First-principles data

Within LDA, PbSi3C4 [P3m1] is found to have a calculated largest eigenvalue gap in the neighborhood of the Fermi level of 0.785 eV and a calculated E_gap (HOMO-LUMO) of 0.785 eV.
Within LDA, N_S (site 2 of 2) in ordered GeS0.5Se0.25Te0.25 [Pm] (12.5% N-doped) is found to have a calculated largest eigenvalue gap in the neighborhood of the Fermi level of 0.359 eV and a calculated E_gap (HOMO-LUMO) of 0.000 eV.
ZnBeO2 [I-42d] was studied in RPBE, where its calculated largest eigenvalue gap in the neighborhood of the Fermi level equals 2.939 eV and its calculated E_gap (HOMO-LUMO) equals 2.939 eV.
Within PBEsol, Pb_In (next to 3 As and 1 P) in ordered In0.5Al0.5P0.25As0.75 [Pm] (12.5% Pb-doped) is found to have a calculated largest eigenvalue gap in the neighborhood of the Fermi level of 0.325 eV and a calculated E_gap (HOMO-LUMO) of 0.000 eV.
Within HSE06, S_I in a sheet of zinc iodide (1 out of 24) is found to have a calculated largest eigenvalue gap in the neighborhood of the Fermi level of 2.397 eV, a calculated E_gap (HOMO-LUMO) of 1.458 eV, a M_tot per cell of 1 μB and a largest on-site spin moment of 0.485 μB.
Pd_Cr in spinel magnesium thiochromite (25% Pd-doped) was studied in HSE06 (remark: doubtful: the moment doesn't fit the electron count, so bands are partly filled on this k-mesh), where its calculated largest eigenvalue gap in the neighborhood of the Fermi level equals 0.684 eV, its calculated E_gap (HOMO-LUMO) equals 0.000 eV, its M_tot per cell equals 8.75 μB and its largest on-site spin moment equals 2.854 μB.
Neutral V_O (site 1 of 2) in silica [P6_322] (periodic cell with 36 atoms) was studied in HSE06, where its calculated largest eigenvalue gap in the neighborhood of the Fermi level equals 6.699 eV and its calculated E_gap (HOMO-LUMO) equals 6.699 eV. Experimentally, undoped SiO2 (phase not stated) has a band gap of 9.0 eV (indirect).
Within HSE06+D4, ordered Cd0.5Zn0.5O [P3m1] is found to have a calculated largest eigenvalue gap in the neighborhood of the Fermi level of 1.495 eV and a calculated E_gap (HOMO-LUMO) of 1.495 eV.
Within PBEsol, Ru_Ta (6-fold site) in Ta2TiMgO8 [P2] (1 out of 4) is found to have a calculated largest eigenvalue gap in the neighborhood of the Fermi level of 0.711 eV and a calculated E_gap (HOMO-LUMO) of 0.444 eV.
Within r²SCAN, P_Ge in Si2CGe [I-42d] (1 out of 8) is found to have a calculated largest eigenvalue gap in the neighborhood of the Fermi level of 0.548 eV and a calculated E_gap (HOMO-LUMO) of 0.000 eV.
Within B3LYP, a neutral Te interstitial in W2Se3Te [P-3m1] (36-atom cell) is found to have a calculated largest eigenvalue gap in the neighborhood of the Fermi level of 1.345 eV and a calculated E_gap (HOMO-LUMO) of 1.345 eV.
Within HSE06, ordered Sc0.5Al0.5N [P3m1] is found to have a calculated largest eigenvalue gap in the neighborhood of the Fermi level of 4.063 eV and a calculated E_gap (HOMO-LUMO) of 4.063 eV.
Sb_Cd (site 4 of 4) in ZnCd4MgTe6 [Cm] (1 out of 12) was studied in HSE06 (remark: doubtful), where its calculated largest eigenvalue gap in the neighborhood of the Fermi level equals 0.963 eV.
Neutral V_Bi (site 2 of 3) in ScGeBi3Te7 [P3m1] (periodic cell with 36 atoms) was studied in HSE06, where its calculated largest eigenvalue gap in the neighborhood of the Fermi level equals 0.895 eV, its calculated E_gap (HOMO-LUMO) equals 0.000 eV, its M_tot per cell equals 1 μB and its largest on-site spin moment equals 0.168 μB.
Within TPSS, neutral V_Sc in GaInScN3 [Imm2] (-2.4% biaxial strain in the (001) plane ({001} in the parent tetragonal cell), 30-atom supercell) (remark: doubtful) is found to have a calculated largest eigenvalue gap in the neighborhood of the Fermi level of 0.457 eV.
Within PBEsol, neutral Li_i in beta-magnesium chloride (27-atom supercell at +1% (0001) epitaxial strain) is found to have a calculated largest eigenvalue gap in the neighborhood of the Fermi level of 4.727 eV and a calculated E_gap (HOMO-LUMO) of 0.000 eV. In experiments on undoped MgCl2 (R-3m), the band gap is 9.2 eV.
Within PBE, Ga2S2Te [I4_1md] is found to have a calculated largest eigenvalue gap in the neighborhood of the Fermi level of 1.990 eV and a calculated E_gap (HOMO-LUMO) of 1.990 eV.
Hg_Na in eitelite MgNa2C2O6 (1 out of 8) was studied in r²SCAN, where its calculated largest eigenvalue gap in the neighborhood of the Fermi level equals 2.747 eV and its calculated E_gap (HOMO-LUMO) equals 0.616 eV.
La_In (site 1 of 3) in In3ScO6 [R3] (1 out of 9) was studied in HSEsol, where its calculated largest eigenvalue gap in the neighborhood of the Fermi level equals 3.271 eV and its calculated E_gap (HOMO-LUMO) equals 3.271 eV.
N_O (2-fold site) in gold(III) oxide [Fdd2] (1 out of 18) was studied in HSE06@PBE, where its calculated largest eigenvalue gap in the neighborhood of the Fermi level equals 2.475 eV, its calculated E_gap (HOMO-LUMO) equals 2.475 eV, its M_tot per cell equals 1 μB and its largest on-site spin moment equals 0.313 μB.
Sn2Ge4Se3Te3 [Cm] was studied in r²SCAN, where its calculated largest eigenvalue gap in the neighborhood of the Fermi level equals 0.431 eV and its calculated E_gap (HOMO-LUMO) equals 0.431 eV.
2H delafossite copper aluminum oxide was studied in PBE+D4, where its calculated largest eigenvalue gap in the neighborhood of the Fermi level equals 1.658 eV and its calculated E_gap (HOMO-LUMO) equals 1.658 eV.
Within r²SCAN, Cu_Zn in ordered LiZnAs0.75P0.25 [P-43m] (1 out of 8) is found to have a calculated largest eigenvalue gap in the neighborhood of the Fermi level of 1.220 eV and a calculated E_gap (HOMO-LUMO) of 0.000 eV.
Within TPSS, O_N (next to 4 Sc and 2 Y) in Sc4YN5 [I4/m] (20% O-doped) is found to have a calculated largest eigenvalue gap in the neighborhood of the Fermi level of 0.503 eV and a calculated E_gap (HOMO-LUMO) of 0.000 eV.